r2SCAN + T-matrix and Boltzmann transport predicts that interstitial As in 3C-SiC (space group F-43m) (charge +1, 2 unpaired electrons, no free-carrier scattering, 1e20 defects/cm³, 300 K, relaxation-time approximation) (remark: this method missed its lab check on dopants that give free carriers; the defect's scattering is probably a little low; leaves out scattering by the defect's spin or reorientation; may not be converged in the phonon mesh) has a frequency below which phonons contribute 50% of κL of 1.9 THz and a Λph at 50% cumulative κph of 3100 nm.